We ran r²SCAN on LaVS3 in #62 and found that its stiffness matrix element C11 is 137 GPa, its stiffness matrix element C12 is 56.5 GPa, its stiffness matrix element C13 is 66.4 GPa, its stiffness matrix element C22 is 169 GPa, its stiffness matrix element C23 is 51.5 GPa and its stiffness matrix element C33 is 158 GPa.

We ran r2SCAN+rVV10 on C6H15AgF6N3P in #2 and found that its stiffness matrix element C24 is -1.9 GPa, its stiffness matrix element C25 is 1.2 GPa, its stiffness matrix element C26 is 0.4 GPa, its stiffness matrix element C34 is -3.0 GPa, its stiffness matrix element C35 is -0.3 GPa and its stiffness matrix element C36 is 1.3 GPa.